Simulation summary

With DFT-PBEsol, we obtain for As substituting for Si in Si (I41/amd) (under -0.8% of biaxial strain in the (001) plane, 1 in 32) an a of 3.822 Å, a unit-cell parameter c of 5.460 Å, a mean dopant-site bond length (CN = 4) of 2.416 Å and a volume change per atom of 0.021 %.

Calculations on a (010) slab of NbMo (Cmmm, #65) (18.4 Å slab) with DFT-PBE yield an average DOS within approximately ±0.2 eV of the Fermi level of 0.793 states/eV per atom.

Calculations on SnGeSe2 (R3m, #160) with DFT-r2SCAN yield a computed energy gap of 0.39 eV.

Calculations on a (11-20) slab of CrPtTe2 (P-3m1, #164) (8.4 Å slab) with HSEsol yield a maximum spin magnetic moment on a single atom of 3.849 μ_B.